formula & system & method & remark & result \\
\hline
wet-etch step in which F⁻ breaks the Si-N bond of Si(NH$_{2}$)$_{2}$-NH in ring Si(NH$_{2}$)$_{2}$NH(SiH$_{2}$NH)$_{3}$, a cluster representing silicon nitride, in water & 3 additional explicit water molecules, 1 M etchant, associative mechanism & ωB97M-V/SMD//B3LYP-D4 & this method missed its lab check; ωB97M-V's Si-N barriers are far below those from measured etch rates & Gibbs energy barrier at 25 °C (largest rise from the reactants or any minimum reached first) 88.7 kJ/mol; log10 of the Eyring rate per bond in s⁻¹ (25 °C, 1 mol/L of etchant) -2.8; log10 of the second-order Eyring rate constant per bond in L mol⁻¹ s⁻¹ (25 °C, dilute limit) -2.8 \\
aqueous-phase scission of the Si-C linkage by OH⁻ in the Si(OH)$_{3}$-CH$_{3}$ cluster representing an organosilicate low-κ dielectric & etchant at 1 mol/L, no additional explicit waters, associative path & r²SCAN-D4/SMD//B3LYP-D4 & this method missed its lab check; B3LYP-D4 and ωB97M-V disagree, so the saddle may be misplaced; with so few waters the barrier may be far off & Gibbs energy barrier at 25 °C (largest rise from the reactants or any minimum reached first) 111.7 kJ/mol; log10 of the Eyring rate per bond in s⁻¹ (25 °C, 1 mol/L of etchant) -6.8 \\
silicon–carbon bond rupture by HF together with a second HF in water for the Si(OH)F$_{2}$–CH$_{3}$ cluster representing a low-k organosilicate & extra explicit H2O: 3, etchant: 1 mol/L, preassociated, mechanism: associative, path: alternative to lowest found & DLPNO-CCSD(T)/CBS//B3LYP-D4 plus ωB97M-V/SMD solvation & this method missed its lab check & Gibbs energy barrier at 25 °C (largest rise from the reactants or any minimum reached first) 157.4 kJ/mol \\
the aqueous cleavage of the Si-Sb bond of Si(OH)3-SbH2 (a cluster model of antimony-doped silicon) by F⁻ & 3 further explicit waters, etchant at 1 mol/L, associative path & PBE0-D3(BJ)/SMD//B3LYP-D4 & this method missed its lab check & Gibbs energy barrier at 25 °C (largest rise from the reactants or any minimum reached first) 44.5 kJ/mol; log10 of the Eyring rate per bond in s⁻¹ (25 °C, 1 mol/L of etchant) 5.0 \\